Calculated properties

With DFT-PBEsol, we obtain for the A-type step on the (111) surface of Pt (platinum) (Fm-3m, no. 225) (unreconstructed, one layer high, from the vicinal (335) surface with terraces 8.8 Å wide, mean over the Pt atoms with 9 neighbours within 3.32 Å) an outward relaxation perpendicular to the vicinal surface relative to the bulk-terminated position of 0.00 Å, an average change from bulk in the lengths of bonds to neighboring atoms of -0.7 % and a centre of gravity of the occupied d states referenced to the Fermi energy of -2.84 eV.